[WC] tetragonal ordered Al₀.₅In₀.₅O in I4mm: enthalpy of mixing ΔH_mix from the I4/mmm end members InO and AlO = -36.29 meV atom⁻¹
[DFT (PBEsol)] orthorhombic ordered Al₀.₇₅In₀.₂₅O in Amm2 (remark: doubtful: the cell and its end members may not have kept one structure): enthalpy of mixing ΔH_mix from the I4/mmm end members InO and AlO = -21.05 meV atom⁻¹